Simulation summary

1. HfZr2SeSTe4 [Cm]: LDA (remark: doubtful: it includes the strain energy of another functional's geometry) ΔE$_{mix}$ vs. Cm HfZr$_{2}$Se$_{2}$Te$_{4}$ and Cm HfZr$_{2}$S$_{2}$Te$_{4}$ 1.050 meV atom⁻¹